DFT results

With r2SCAN meta-GGA, we obtain for Rb₂CaThO₄ (P2/m, no. 10) (+2.4% biaxial strain parallel to (010)) a first-shell Th bond distance (max.) of 2.384 Å and a strain along the (010) plane normal of -1.115 %.